Simulation summary

When CrAs2O7 (space group P1) is calculated with time-dependent LDA, the main peak position of the TDDFT energy-loss function is 25.5 eV.
When Hg3Te2S (space group C2) is calculated with r2SCAN+rVV10, the cell volume per atom is 28.9 A^3/atom.
When hexagonal technetium tribromide (space group No. 193) is calculated with r2SCAN+rVV10, the maximum on-site magnetic moment is 1.46 Bohr magnetons, the magnetisation μ0M is 0.00 T and the energy of the lowest non-ferromagnetic order relative to the ferromagnetic state is -53 meV per magnetic atom.
We ran PBEsol on tetragonal Ce2In4SnBi (space group No. 139) and found that its log10 of the Kondo temperature TK in K is 2.0, its fraction of time with no 4f electrons on Ce within the Kondo model is 3 % and its 4f hybridization strength averaged over the 3 eV below the Fermi level is 80 meV.
We ran r²SCAN on tetragonal FePd2Au (space group No. 139) and found that its cell volume per atom is 15.0 A^3/atom.
When orthorhombic Nb3Mn10Fe2B4 (space group No. 71) is calculated with r²SCAN, the maximum on-site magnetic moment is 3.90 Bohr magnetons, the magnetisation μ0M is 0.00 T and the absolute DOS spin polarization at EF is 0.0 %.
When Ru2ReGa (space group Fm-3m) is calculated with r²SCAN, the cell volume per atom is 14.1 A^3/atom.
We ran rev-vdW-DF2 on tetragonal Tl2Pt3O4 (space group No. 139) and found that its cell volume per atom is 19.2 A^3/atom.